Computed values

ωB97M-V//ωB97X-D3(BJ) run on gaseous Rh(OH)Cl2 (remark: a ground state's spin is unsure) finished: ground-state spin multiplicity = 1
ωB97M-V//ωB97X-D3(BJ) run on gaseous Rh(CH3CH(CH3)O)F5 (remark: spin-contaminated; a ground state's spin is unsure; a species has a lower, rearranged form) finished: ground-state spin multiplicity = 2